According to GGA-PBEsol, the (110) surface of Pt2Cu3 (space group P42/m) (8.2 Å film) has a work function of 4.92 eV.

At the r²SCAN level, BaPd$_{2}$Sb$_{2}$ (100) (space group #129) (t$_{film}$ = 7.1 Å) shows a work function of 3.74 eV.